{"compound": "second intermediate in the aqueous oxidation of the Ga-As bond of Ga(OH)2(H2O)-AsH2 (a cluster model of GaAs) by HO2⁻", "system": "3 further explicit waters, etchant at 1 mol/L, multistep oxidation; at this point: with the bond whole and no new group other than water on the metal after the oxidant has split", "method": "ωB97M-V/SMD//B3LYP-D4", "Ga-As Wiberg bond order (bond to the leaving group)": 0.67, "intrinsic atomic orbital charge on the central Ga [e]": 1.14, "intrinsic atomic orbital charge on the leaving As [e]": 0.83}